Simulation summary

Q: What does r2SCAN meta-GGA give for Au2SeCl2 [P-1, no. 2] (remark: doubtful: the gap is so narrow that the bands may be inverted)?
A: The mean electron mass is 0.60 electron masses.

Task: estimate the r2SCAN meta-GGA result for InGaAl2B2As6 [Pm, no. 6].
Answer: mean electron mass 0.27 electron masses

Q: What does r²SCAN+D3(BJ) give for YZnPS [R-3m, no. 166]?
A: The mean electron mass is 0.38 electron masses.

Q: What does r2SCAN meta-GGA give for a two-dimensional structure of ZrSn2S5Se [Cm, no. 8] (layer count 1)?
A: The mean electron mass is 1.15 electron masses.

Q: What does DFT-LDA give for a two-dimensional structure of bismuth telluride [Pnma, no. 62] (layer count 1) (remark: doubtful)?
A: The mean electron mass is 0.11 electron masses.

Q: What does r²SCAN+SOC give for SrLaAuSTe2 [Cmcm] (remark: doubtful)?
A: The mean electron mass is 0.44 electron masses.

Task: estimate the DFT-LDA result for Li2TeI6 [R-3, no. 148].
Answer: mean electron mass 1.06 electron masses

Q: What does r2SCAN meta-GGA give for Cs2Rh2Se3S [Cm] (remark: doubtful)?
A: The mean electron mass is 0.36 electron masses.

Task: estimate the rev-vdW-DF2 result for HfZr5S2Se10 [P1] (remark: doubtful: the gap is so narrow that the bands may be inverted).
Answer: mean electron mass 0.45 electron masses

Task: estimate the HSE06 hybrid DFT result for Cs2SnBr4I2 [I4/mmm, no. 139].
Answer: mean electron mass 0.40 electron masses

Q: What does HLE16 give for NaLiMnBr2Cl2 [Pm, no. 6] (remark: doubtful)?
A: The mean electron mass is 4.51 electron masses.

Q: What does DFT-LDA give for Tl5Cl3Br2 [C2/m, no. 12]?
A: The mean electron mass is 0.33 electron masses.